crystal & symmetry & case & theory & remark & result \\
\hline
W3MoS2Se6 & P3m1 & +1.5% biaxial strain in the (0001) plane & rVV10 & - & E(ε) − E(0) 6.167 meV atom⁻¹; half-trace of the in-plane stress tensor (compression negative) 3.119 GPa \\
monoclinic Mg2Hg4Se5S & Cm, monoclinic & +1.5% biaxial strain in the (100) plane, other dimensions held & DFT (r2SCAN) & - & E(ε) − E(0) 4.250 meV atom⁻¹; half-trace of the in-plane stress tensor (compression negative) 1.589 GPa \\
cubic BaSiF6 & Fm-3m, cubic & +4.5% biaxial strain in the (001) plane, other dimensions held & DFT (r2SCAN) & doubtful: two programs disagree under PBEsol & E(ε) − E(0) 26.03 meV atom⁻¹ \\
monoclinic ordered GeS1.5Se0.5 & Pm, monoclinic & -2% biaxial strain in the (100) plane & DFT (LDA) & - & E(ε) − E(0) 9.407 meV atom⁻¹; half-trace of the in-plane stress tensor (compression negative) -3.895 GPa \\
GaAl3N4 & R3m & -2% biaxial strain in the (0001) plane & DFT (r2SCAN) & - & E(ε) − E(0) 14.56 meV atom⁻¹; half-trace of the in-plane stress tensor (compression negative) -11.00 GPa \\
Ag2HgGeS4 & I-42m & -3% biaxial strain in the (001) plane, other dimensions held & mBEEF & - & E(ε) − E(0) 18.95 meV atom⁻¹; half-trace of the in-plane stress tensor (compression negative) -4.503 GPa \\
rhombohedral Na3MnH6 & R-3, rhombohedral & -3.6% biaxial strain in the (11-20) plane & CHGNet 0.3.0 (machine-learned potential) & - & E(ε) − E(0) 3.310 meV atom⁻¹; half-trace of the in-plane stress tensor (compression negative) -1.905 GPa \\
orthorhombic CsBi2F7 & Cmmm, orthorhombic & +1.5% uniaxial strain along [001] & DFT (r2SCAN) & - & E(ε) − E(0) 1.742 meV atom⁻¹; uniaxial tensile stress (negative in compression) 1.903 GPa \\
tetragonal CuIn2AsSe2 & I-4m2, tetragonal & +1.5% biaxial strain in the (001) plane & DFT (r2SCAN) & - & E(ε) − E(0) 2.408 meV atom⁻¹; half-trace of the in-plane stress tensor (compression negative) 0.987 GPa \\
ScInN2 & P4/nmm & -1.5% biaxial strain in the (001) plane & DFT-PBEsol & - & E(ε) − E(0) 6.455 meV atom⁻¹; half-trace of the in-plane stress tensor (compression negative) -5.818 GPa \\
rhombohedral Pb4SSe2Te & R3m, rhombohedral & +1.5% biaxial strain in the (11-20) plane & DFT (r2SCAN) & - & E(ε) − E(0) 2.918 meV atom⁻¹; half-trace of the in-plane stress tensor (compression negative) 0.938 GPa \\
tetragonal CaMgZn2Al & I-4m2, tetragonal & +1.5% biaxial strain in the (001) plane, other dimensions held & PET-OMat-S (machine-learned potential) & - & E(ε) − E(0) 2.819 meV atom⁻¹; half-trace of the in-plane stress tensor (compression negative) 1.383 GPa \\
hexagonal ZrAl2 & P6/mmm, hexagonal & -4.5% uniaxial strain along [1-100] & vdW-DF3-opt2 & doubtful & E(ε) − E(0) 22.05 meV atom⁻¹ \\
monoclinic In3Ga3SSe5 & Cm, monoclinic & +1.5% biaxial strain in the (001) plane, other dimensions held & SevenNet-0+D3(BJ) (machine-learned potential) & - & E(ε) − E(0) 2.333 meV atom⁻¹; half-trace of the in-plane stress tensor (compression negative) 0.888 GPa \\
rhombohedral Mg2Zn3S4Te & R3m, rhombohedral & +0.75% biaxial strain in the (0001) plane & DFT (LDA) & - & E(ε) − E(0) 0.926 meV atom⁻¹; half-trace of the in-plane stress tensor (compression negative) 0.887 GPa \\
tetragonal Cs2Na2Mg4SbAs3 & I4mm, tetragonal & -3.6% biaxial strain in the (001) plane & PET-OMAD-S (machine-learned potential) & - & E(ε) − E(0) 14.52 meV atom⁻¹; half-trace of the in-plane stress tensor (compression negative) -2.273 GPa \\
InSiTe3 & P-31m & -0.8% uniaxial strain along [1-100] & rVV10 & - & E(ε) − E(0) 0.381 meV atom⁻¹; uniaxial tensile stress (negative in compression) -0.479 GPa \\
monoclinic In3AsS3 & Cm, monoclinic & +1.5% uniaxial strain along [001] & MACE-MPA-0+D3(BJ) (machine-learned potential) & - & E(ε) − E(0) 0.852 meV atom⁻¹; uniaxial tensile stress (negative in compression) 0.658 GPa \\
tetragonal Cd2GeSe4 & I-42m, tetragonal & +1.6% biaxial strain in the (001) plane & DFT (LDA) & - & E(ε) − E(0) 0.981 meV atom⁻¹; half-trace of the in-plane stress tensor (compression negative) 0.415 GPa \\
monoclinic WMo2S4Te2 & Cm, monoclinic & +1% uniaxial strain along [010] & rVV10 & - & E(ε) − E(0) 0.975 meV atom⁻¹; uniaxial tensile stress (negative in compression) 1.470 GPa \\
tetragonal MgAl2Se4 & I-42m, tetragonal & +3% biaxial strain in the (001) plane, other dimensions held & TM & - & E(ε) − E(0) 14.46 meV atom⁻¹; half-trace of the in-plane stress tensor (compression negative) 2.952 GPa \\
Ru2Ni & P-3m1 & +1.6% biaxial strain in the (0001) plane & MS2 & doubtful & E(ε) − E(0) 12.57 meV atom⁻¹ \\
Ta6NiPt3 & Amm2 & -0.75% biaxial strain in the (100) plane & EAM (force field) & - & E(ε) − E(0) 1.612 meV atom⁻¹; half-trace of the in-plane stress tensor (compression negative) -2.064 GPa \\
stannite Cu2HgSnSe4 & I-42m, tetragonal & +1.5% shear strain between [001] and [110] & DFT (r2SCAN) & - & E(ε) − E(0) 0.504 meV atom⁻¹; τ 0.442 GPa \\
3R-WS2 & R3m, rhombohedral & -0.8% uniaxial strain along [1-100] & rVV10 & - & E(ε) − E(0) 0.793 meV atom⁻¹; uniaxial tensile stress (negative in compression) -1.718 GPa \\
InGaO3 & Cmc21 & +0.75% uniaxial strain along [100] & r²SCAN+D3(BJ) & - & E(ε) − E(0) 0.421 meV atom⁻¹; uniaxial tensile stress (negative in compression) 1.461 GPa \\
monoclinic ordered Sn0.5Ge0.5Se2 & C2/m, monoclinic & -1.5% biaxial strain in the (100) plane & optB88-vdW & - & E(ε) − E(0) 3.842 meV atom⁻¹; half-trace of the in-plane stress tensor (compression negative) -1.676 GPa \\
cubic perovskite SrFeO3 & Pm-3m & +3% uniaxial strain along [001] & MACE-MPA-0 (machine-learned potential) & - & E(ε) − E(0) 5.724 meV atom⁻¹; uniaxial tensile stress (negative in compression) 4.919 GPa \\
orthorhombic ordered PbSe0.5Te0.5 & Pmm2, orthorhombic & +1.6% uniaxial strain along [010] & GFN1-xTB (tight binding) & - & E(ε) − E(0) 5.366 meV atom⁻¹; uniaxial tensile stress (negative in compression) 3.710 GPa \\
2H-MoTe2 & P63/mmc, hexagonal & -1% uniaxial strain along [0001] & r²SCAN+rVV10 & - & E(ε) − E(0) 0.430 meV atom⁻¹; uniaxial tensile stress (negative in compression) -0.455 GPa \\
hexagonal ordered Si0.5Ge0.5 & P63mc, hexagonal & +0.5% biaxial strain in the (10-10) plane & Tersoff (force field) & - & E(ε) − E(0) 0.617 meV atom⁻¹; half-trace of the in-plane stress tensor (compression negative) 0.922 GPa \\
orthorhombic ordered Ge0.5Si0.5O2 & Cmmm, orthorhombic & +0.8% biaxial strain in the (010) plane & WC & - & E(ε) − E(0) 2.494 meV atom⁻¹; half-trace of the in-plane stress tensor (compression negative) 6.066 GPa \\